Mg2TeI2(0001) slab (space group R-3m) by r2SCAN+rVV10 → E_surf 0.1 J m⁻²
AgO (space group P21/c), (10-1) surface by DFT-r2SCAN → E_surf 1.0 J m⁻²
Nd4Cu2O7(201) slab (space group C2/m) by r2SCAN+U → E_surf 0.9 J m⁻²
Ba3Ag3Zn(011) slab (space group Cmcm) by DFT-r2SCAN (remark: perhaps lowered by a distortion) → E_surf 0.5 J m⁻²